First-principles data

S substituting for N in Al2NP (space group R3m) (1 in 7) was studied in r²SCAN, where its cell parameter a equals 3.527 Å, its lattice parameter c equals 17.43 Å, its mean dopant-site bond length (CN = 4) equals 2.442 Å and its atomic volume change ΔΩ/Ω$_{0}$ equals 4.479 %.
Within GGA-PBE, an Au atom occupying a Pt lattice site (site 2 of 4) in NiPt$_{4}$Si$_{5}$ (space group P3m1, #156) (1 in 12) is found to have a cell parameter a of 3.800 Å, a lattice parameter c of 12.89 Å, a mean dopant-site bond length (CN = 8) of 2.645 Å and an atomic volume change ΔΩ/Ω$_{0}$ of 0.763 %.